Simulation summary

According to r2SCAN, P-doped 4H-SiC (P6₃mc, 0.781% of Si sites substituted, 3.8×10²⁰ cm⁻³) (neutral impurity under periodic boundary conditions, cubic-like (k) site surrounded by 4 C, site-symmetry group 3m, cell held at the undoped r2SCAN lattice, without spin-orbit coupling) (remark: not checked against measurements; another form is close in energy, and other methods may prefer it) has an ε_F − ε_c of 0.208 eV.

According to r²SCAN ΔSCF on r²SCAN+rVV10 geometries, a Hf atom (in C6H18HfN3; bonded to 3 N, and to 3 O of the surface) of the adsorbed product of the step Hf(NMe2)4 → Hf(NMe2)3* + NMe2* on bare (-111) surface of monoclinic ZrO2 (adsorption density 0.75 nm⁻²) (remark: its lab check passed, but had no case like this; its calibration, in a metal, may not carry over; the product may have lower forms; less sure for a transition metal in a compound) has a binding energy E_b of the hafnium 4f7/2 level with respect to the vacuum level of the surface without adsorbates (calibrated to one measured line) of 20.92 eV.

According to LC-ωPBE-D3(BJ)/SMD//B3LYP-D4, the bond-cleaving attack of water, assisted by H3PO4, on the Si–N bond of the SiON cluster model Si(OSiH3)2(OH)-NHSiH3 in the aqueous phase (associative pathway, 3 additional explicit waters, etchant concentration 1 mol/L) (remark: this method missed its lab check; in ωB97M-V/SMD it lies below a neighboring minimum, so is no barrier from that side) has a ΔG‡(TS2, H transfer) measured from the separated reactants at 25 °C of 30.5 kJ/mol and a relative Gibbs energy of TS3 (Si-N scission, 25 °C, separated reactants = 0) of 31.5 kJ/mol.

At the r2SCAN level, H interstitial in 1:1:4 (In:Ga:Zn) amorphous In-Ga-Zn oxide (-1 charge state, OH with O bonded to Zn×3 (2.05/2.10/2.12 Å), d(H···O) = 2.08 Å to the next O) (remark: a learned potential made the glass; this method's wavenumbers just missed their lab check) shows a harmonic wavenumber of the O–H stretching mode of 3490 cm-1, a R_O-H of 0.979 Å and a Bader charge of H of 0.61 e.

At the rev-vdW-DF2 level, Te-site Ag in free-standing 2H-MoTe2 single layer (remark: a lower bound, as the guest's own compounds aren't counted; not checked against measurements) shows a neutral defect formation energy (Mo-rich, Ag from fcc Ag) of 2.25 eV and a neutral defect formation energy (Te-rich, Ag from fcc Ag) of 2.51 eV.

According to PBEsol ΔSCF on r²SCAN+rVV10 geometries, an O atom (in C2H6GaO; bonded to H and Ga, and to Ga of the surface) of the adsorbed product of the step O-GaEt2* + H2O → O-GaEt(OH)* + C2H6 (earlier: GaEt3 binds at O-H and loses Et as C2H6) on am-InGaZnO4 with a surface OH concentration of 6.9 per nm² (adsorption density 0.86 nm⁻²) (remark: not checked against measurements; one small patch, and a learned potential made the glass; the surface is metastable, as it has a lower form; the product may have lower forms) has a shift in O 1s core ionisation energy relative to oxygen attached to 2 H in H2O gas of -2.31 eV.

According to ωB97M-V with measured sublimation enthalpies and rev-vdW-DF2's formation energy of the solid, the reaction TiCl4(g) + 13 AlH(CH3)2(g) → Al3Ti(s) + 6 Al(CH3)3(g) + 4 Al(CH3)2Cl(g) + 13/2 H2(g) (remark: this method missed its lab check) has a 298 K reaction enthalpy of -8.18 eV.

According to r²SCAN+rVV10, the band of the bend of SiH bonded to three Si (2 modes per cell) at the reacting site before the step Si-H* + HfCl4 → Si-HfCl3* + HCl on Si(110) with each topmost Si atom capped by a single H (simulation cell of 1.3 nm²) has an ω_harm (intensity-weighted mean) of 629 cm-1 and a harmonic frequency with H replaced by D of 470 cm-1.

At the transition-state theory on r²SCAN+rVV10 level, the reaction O-H* + MoO2Cl2 → O-MoO2Cl* + HCl at a full inhibitor layer of 1,2-ethanedithiol (bound by ethanedithiol + OH* → C2H5S2* + H2O; 2.7 per nm²) on amorphous Al2O3 with 7.2 OH per nm² (1.11 nm² cell, gas at 10 Pa) (remark: not checked against measurements; one patch of a glass that a learned potential made; the slab has a lower form; with estimated vibrations) shows a log₁₀ of the net reaction rate per surface site (s⁻¹) at 250 °C, side reactions ignored of -7.3, a log₁₀ of the net reaction rate per surface site (s⁻¹) at 400 °C, side reactions ignored of -6.0 and a log₁₀ of the net reaction rate per surface site (s⁻¹) at 550 °C, side reactions ignored of -5.2.

At the scalar-relativistic PBE0 level, an isolated pair of neutral Mo and Os atoms (lowest electronic state found, head-on collision, by centre-of-mass energy) (remark: not checked against measurements; lacks spin-orbit coupling, which matters here) shows a minimum approach distance at an energy of 1 eV of 1.693 Å, a minimum approach distance at an energy of 3 eV of 1.644 Å, a minimum approach distance at an energy of 10 eV of 1.529 Å, a minimum approach distance at an energy of 30 eV of 1.372 Å and a minimum approach distance at an energy of 100 eV of 1.157 Å.

At the HSE06 (partly with r²SCAN force constants) + T-matrix and Boltzmann transport level, Ta incorporated on the Si sublattice (Ta_Si) in zinc-blende Ge0.5Si0.5 (ordered approximant, charge state q = +1, Ta off-centering with interstitial–vacancy pair character, 1 x 10^20 defects per cm³, electron–phonon scattering not included) (remark: the same calculation in r2SCAN missed its lab check on dopants that give free carriers; from a small supercell, whose images affect the defect strongly; the real, disordered material conducts heat much less well) shows a mode-averaged phonon-defect scattering rate at ν = 0.5 THz of 0.078 ns⁻¹, a mode-averaged phonon-defect scattering rate at ν = 1 THz of 1.6 ns⁻¹, a mode-averaged phonon-defect scattering rate at ν = 1.5 THz of 14 ns⁻¹, a mode-averaged phonon-defect scattering rate at ν = 2 THz of 120 ns⁻¹, a mode-averaged phonon-defect scattering rate at ν = 3 THz of 150 ns⁻¹ and a mode-averaged phonon-defect scattering rate at ν = 4 THz of 180 ns⁻¹.

At the CCSD(T)//PBE0-D3(BJ) level, the gas-phase reaction AlH2Me → AlH + CH4 (remark: not checked against measurements) shows a ΔrH(298 K) of 106.0 kJ/mol.